harmonic transition-state theory on rev-vdW-DF2 predicts that the reaction MoH2Cp2* → MoH2(Cp)* + (Cp)* on Mo(110) precovered with 1.7 (Cp) per nm² (slab area 1.75 × 10⁻¹⁴ cm² per cell) (remark: this method missed its lab check on clean surfaces' barriers; the barrier may be far too high, as the path may not begin at the reactant's lowest pose; may be too fast, as any rise to the separated fragments isn't counted) has a log10 kf(200 °C) in s⁻¹ of 2.3, a log10 kf(300 °C) in s⁻¹ of 4.2, a log10 kf(400 °C) in s⁻¹ of 5.6 and a log10(reaction probability per collision from the gas) at 300 °C, site blocking by the layer ignored of 0.0. harmonic transition-state theory on RPBE//rev-vdW-DF2 predicts that the reaction CH3C(C)CHC(CH3)CHO* + O* → CH3C(C)CHC(CH3)CO* + OH* on the Ru(0001) surface (remark: a lower path, on which other bonds change too, may exist) has a log10 of the forward rate coefficient in s⁻¹ per surface site at 200 °C, for unit coverages of the reactants of -1.6, a log10 of the forward rate coefficient in s⁻¹ per surface site at 300 °C, for unit coverages of the reactants of 1.0, a log10 of the forward rate coefficient in s⁻¹ per surface site at 400 °C, for unit coverages of the reactants of 2.9 and a log10 kb (s⁻¹ per site, unit coverages) at 300 °C of 0.0. harmonic transition-state theory on r²SCAN+rVV10//rev-vdW-DF2 gives the reaction PO* → O* + P* on Al-terminated Al3Ti(110) (remark: the same calculation in rev-vdW-DF2 missed its lab check on barriers; the saddle is mainly another motion than the bond's breaking) a log10 kf(200 °C) in s⁻¹ of 11.7, a log10 kf(300 °C) in s⁻¹ of 11.9, a log10 kf(400 °C) in s⁻¹ of 12.0 and a log10 kb (s⁻¹ per site, unit coverages) at 300 °C of -3.6. harmonic transition-state theory on r²SCAN+rVV10//rev-vdW-DF2 predicts that the decomposition step of surface-bound cyclic C(CH2CH3)(O)CHCHCHCH to cyclic C(CH2CH3)(O)CHCCHCH plus adsorbed H on Ir(211) (remark: the same calculation in rev-vdW-DF2 missed its lab check on barriers) has a log10 kf(200 °C) in s⁻¹ of 3.7, a log10 kf(300 °C) in s⁻¹ of 5.4, a log10 kf(400 °C) in s⁻¹ of 6.5 and a log10 kb (s⁻¹ per site, unit coverages) at 300 °C of 7.6. harmonic transition-state theory on rev-vdW-DF2 predicts that the reaction Al(C2H5)F2* → Al(C2H5)F* + F* on Al/Co-terminated CoAl(110) (remark: this method missed its lab check on barriers) has a log10 kf(200 °C) in s⁻¹ of 6.8, a log10 kf(300 °C) in s⁻¹ of 7.9, a log10 kf(400 °C) in s⁻¹ of 8.7, a log10 kb (s⁻¹ per site, unit coverages) at 300 °C of 11.8 and a log₁₀ of the surface reaction probability per collision from the gas phase at 300 °C of 0.0. harmonic transition-state theory on optB88-vdW//rev-vdW-DF2 predicts that splitting of chemisorbed CH3O into adsorbed HCHO and a hydrogen adatom on Si-terminated Mo3Si(110) (remark: the same calculation in rev-vdW-DF2 missed its lab check on barriers) has a log10 kf(200 °C) in s⁻¹ of 0.4, a log10 kf(300 °C) in s⁻¹ of 2.4, a log10 kf(400 °C) in s⁻¹ of 3.8 and a log10 kb (s⁻¹ per site, unit coverages) at 300 °C of 10.1. harmonic transition-state theory on RPBE//rev-vdW-DF2 predicts that splitting of chemisorbed CH3O into adsorbed HCHO and a hydrogen adatom on Si-terminated TaSi2(10-12) has a log10 kf(200 °C) in s⁻¹ of -3.2, a log10 kf(300 °C) in s⁻¹ of -0.5 and a log10 kf(400 °C) in s⁻¹ of 1.5. harmonic transition-state theory on r²SCAN+rVV10//rev-vdW-DF2 predicts that the elementary step SiH2F2* → SiH2F* + F* on Si-terminated MoSi2(10-11) (hexagonal phase) (remark: the same calculation in rev-vdW-DF2 missed its lab check on barriers) has a log10 kf(200 °C) in s⁻¹ of 3.2, a log10 kf(300 °C) in s⁻¹ of 4.6, a log10 kf(400 °C) in s⁻¹ of 5.6 and a log₁₀ of the surface reaction probability per collision from the gas phase at 300 °C of -8.4. harmonic transition-state theory on optB88-vdW//rev-vdW-DF2 gives the reaction CH2CH* → CH2C* + H* on Co/Si-terminated CoSi2(110) (remark: the same calculation in rev-vdW-DF2 missed its lab check on barriers) a log10 kf(200 °C) in s⁻¹ of 1.4, a log10 kf(300 °C) in s⁻¹ of 3.6, a log10 kf(400 °C) in s⁻¹ of 5.2 and a log10 kb (s⁻¹ per site, unit coverages) at 300 °C of 8.3. harmonic transition-state theory on optB88-vdW//rev-vdW-DF2 gives the surface reaction AlCl(ads) → Al(ads) + Cl(ads) on Cu(111) (remark: the same calculation in rev-vdW-DF2 missed its lab check on barriers) a log10 kf(200 °C) in s⁻¹ of 2.5, a log10 kf(300 °C) in s⁻¹ of 4.2, a log10 kf(400 °C) in s⁻¹ of 5.5, a log10 kb (s⁻¹ per site, unit coverages) at 300 °C of 12.4 and a log₁₀ of the surface reaction probability per collision from the gas phase at 300 °C of 0.0. harmonic transition-state theory on rev-vdW-DF2 predicts that the reaction CpH* → (Cp)* + H* on Si-terminated MnP-type RhSi(011) (axes b < a < c) (remark: this method missed its lab check on barriers) has a log10 kf(200 °C) in s⁻¹ of 3.7, a log10 kf(300 °C) in s⁻¹ of 5.5, a log10 kf(400 °C) in s⁻¹ of 6.7, a log10 kb (s⁻¹ per site, unit coverages) at 300 °C of 7.4 and a log₁₀ of the surface reaction probability per collision from the gas phase at 300 °C of 0.0. harmonic transition-state theory on rev-vdW-DF2 predicts that the decomposition SiH2F2* → SiH2F* + F* over Si-terminated IrSi(011), indexed with b < a < c (remark: this method missed its lab check on barriers; the path may rise further; only an estimate, as no saddle converged) has a log10 kf(200 °C) in s⁻¹ of 6.6, a log10 kf(300 °C) in s⁻¹ of 7.4, a log10 kf(400 °C) in s⁻¹ of 8.1, a log10 kb (s⁻¹ per site, unit coverages) at 300 °C of -4.6 and a log₁₀ of the surface reaction probability per collision from the gas phase at 300 °C of -5.5. harmonic transition-state theory on r²SCAN+rVV10//rev-vdW-DF2 predicts that the reaction CH3C(CH)O* → CH3C(C)O* + H* on Al-terminated RuAl(100) (remark: the same calculation in rev-vdW-DF2 missed its lab check on barriers; a much lower path may exist) has a log10 kf(200 °C) in s⁻¹ of -0.9, a log10 kf(300 °C) in s⁻¹ of 1.5, a log10 kf(400 °C) in s⁻¹ of 3.1 and a log10 kb (s⁻¹ per site, unit coverages) at 300 °C of 3.8. harmonic transition-state theory on optB88-vdW//rev-vdW-DF2 gives AlI2* + NiCl2* -> AlClI2* + NiCl* on Al/Ni-terminated NiAl (110) (remark: the same calculation in rev-vdW-DF2 missed its lab check on barriers; further bonds break past the saddle) a log10 of the forward rate coefficient in s⁻¹ per surface site at 200 °C, for unit coverages of the reactants of 9.8, a log10 of the forward rate coefficient in s⁻¹ per surface site at 300 °C, for unit coverages of the reactants of 10.3 and a log10 of the forward rate coefficient in s⁻¹ per surface site at 400 °C, for unit coverages of the reactants of 10.6. harmonic transition-state theory on r²SCAN+rVV10//rev-vdW-DF2 predicts that Mo(NH)I2* → MoNI2* + H* on the Mo/N-terminated β-Mo2N(001) surface (remark: the same calculation in rev-vdW-DF2 missed its lab check on barriers; the program warned about an electronic state) has a log10 kf(200 °C) in s⁻¹ of 1.2, a log10 kf(300 °C) in s⁻¹ of 3.3 and a log10 kf(400 °C) in s⁻¹ of 4.8. harmonic transition-state theory on RPBE//rev-vdW-DF2 predicts that the decomposition step of surface-bound cyclic CH(O)CHCH2CHCHCH to cyclic CCH(O)CHCHCHCH2 plus adsorbed H on Rh(211) has a log10 kf(200 °C) in s⁻¹ of 3.2, a log10 kf(300 °C) in s⁻¹ of 4.9, a log10 kf(400 °C) in s⁻¹ of 6.1 and a log10 kb (s⁻¹ per site, unit coverages) at 300 °C of 6.2. harmonic transition-state theory on RPBE//rev-vdW-DF2 gives the reaction CH3CH2C* → CH3CHC* + H* on Co/Si-terminated CoSi(100) a log10 kf(200 °C) in s⁻¹ of 6.4, a log10 kf(300 °C) in s⁻¹ of 7.6, a log10 kf(400 °C) in s⁻¹ of 8.5 and a log10 kb (s⁻¹ per site, unit coverages) at 300 °C of 8.5. harmonic transition-state theory on optB88-vdW//rev-vdW-DF2 predicts that splitting of chemisorbed NbF2 into adsorbed NbF and a fluorine adatom on Si-terminated NbSi2(10-12) (remark: the same calculation in rev-vdW-DF2 missed its lab check on barriers; the surface itself rearranges; the saddle has no imaginary mode on a rigid slab) has a log10 kf(200 °C) in s⁻¹ of 7.2, a log10 kf(300 °C) in s⁻¹ of 8.2 and a log10 kf(400 °C) in s⁻¹ of 8.9. harmonic transition-state theory on RPBE//rev-vdW-DF2 predicts that the decomposition of adsorbed Ta(NH3)I5 to adsorbed Ta(NH2)I5 and adsorbed H on the nitrogen-terminated (10-11) face of ε-TaN (remark: further bonds break past the saddle) has a log10 kf(200 °C) in s⁻¹ of 10.4, a log10 kf(300 °C) in s⁻¹ of 10.8, a log10 kf(400 °C) in s⁻¹ of 11.1 and a log10 kb (s⁻¹ per site, unit coverages) at 300 °C of 0.6. harmonic transition-state theory on rev-vdW-DF2 gives the reaction COOH* → COH* + O* on W(110) (remark: this method missed its lab check on barriers) a log10 kf(200 °C) in s⁻¹ of 11.3, a log10 kf(300 °C) in s⁻¹ of 11.6, a log10 kf(400 °C) in s⁻¹ of 11.9 and a log10 kb (s⁻¹ per site, unit coverages) at 300 °C of -3.6. harmonic transition-state theory on r²SCAN+rVV10//rev-vdW-DF2 gives the reaction CH2CH* → CH2* + CH* on Si/Ti-terminated C54-TiSi2(131) (axes a < b < c) (remark: the same calculation in rev-vdW-DF2 missed its lab check on barriers) a log10 kf(200 °C) in s⁻¹ of -0.5, a log10 kf(300 °C) in s⁻¹ of 1.9, a log10 kf(400 °C) in s⁻¹ of 3.6 and a log10 kb (s⁻¹ per site, unit coverages) at 300 °C of -0.8. harmonic transition-state theory on RPBE//rev-vdW-DF2 gives the reaction of adsorbed SiF with adsorbed H to give adsorbed HF and adsorbed Si on the Si-terminated (111) surface of NiSi2 a log10 of the forward rate coefficient in s⁻¹ per surface site at 200 °C, for unit coverages of the reactants of -5.7, a log10 of the forward rate coefficient in s⁻¹ per surface site at 300 °C, for unit coverages of the reactants of -2.4, a log10 of the forward rate coefficient in s⁻¹ per surface site at 400 °C, for unit coverages of the reactants of -0.1 and a log10 kb (s⁻¹ per site, unit coverages) at 300 °C of 3.8. harmonic transition-state theory on RPBE//rev-vdW-DF2 predicts that the loss of one H atom from adsorbed Ti(NH2)Cl2 to the N/Ti-terminated TiN(100) surface, leaving Ti(NH)Cl2* and H* has a log10 kf(200 °C) in s⁻¹ of 3.4, a log10 kf(300 °C) in s⁻¹ of 5.0, a log10 kf(400 °C) in s⁻¹ of 6.1 and a log10 kb (s⁻¹ per site, unit coverages) at 300 °C of 6.4. harmonic transition-state theory on r²SCAN+rVV10//rev-vdW-DF2 gives the loss of one H atom from adsorbed AlH2I to the Al/Rh-terminated RhAl(110) surface, leaving AlHI* and H* (remark: the same calculation in rev-vdW-DF2 missed its lab check on barriers; a bond is so stretched that an adsorbate may be little more than its pieces) a log10 kf(200 °C) in s⁻¹ of 12.9, a log10 kf(300 °C) in s⁻¹ of 12.9, a log10 kf(400 °C) in s⁻¹ of 12.9 and a log10 kb (s⁻¹ per site, unit coverages) at 300 °C of 11.9. harmonic transition-state theory on r²SCAN+rVV10//rev-vdW-DF2 predicts that *N(CH3)3 → *CH3N(CH2)CH3 + *H over Co(0001) (remark: the same calculation in rev-vdW-DF2 missed its lab check on barriers) has a log10 kf(200 °C) in s⁻¹ of 3.9, a log10 kf(300 °C) in s⁻¹ of 5.4, a log10 kf(400 °C) in s⁻¹ of 6.5, a log10 kb (s⁻¹ per site, unit coverages) at 300 °C of 3.2 and a log₁₀ of the surface reaction probability per collision from the gas phase at 300 °C of -1.4. harmonic transition-state theory on RPBE//rev-vdW-DF2 gives BBB_ad → B2_ad + B_ad on Al-terminated γ-TiAl (110) (remark: the saddle has no imaginary mode on a rigid slab; the surface itself rearranges) a log10 kf(200 °C) in s⁻¹ of -0.4, a log10 kf(300 °C) in s⁻¹ of 2.0, a log10 kf(400 °C) in s⁻¹ of 3.7 and a log10 kb (s⁻¹ per site, unit coverages) at 300 °C of 9.3. harmonic transition-state theory on rev-vdW-DF2 predicts that the reaction HBr* → Br* + H* on Si-terminated TiSi(210) (axes b < c < a) (remark: this method missed its lab check on barriers; the saddle is mainly another motion than the bond's breaking) has a log10 kf(200 °C) in s⁻¹ of 12.7, a log10 kf(300 °C) in s⁻¹ of 12.8, a log10 kf(400 °C) in s⁻¹ of 12.8, a log10 kb (s⁻¹ per site, unit coverages) at 300 °C of 2.2 and a log₁₀ of the surface reaction probability per collision from the gas phase at 300 °C of 0.0.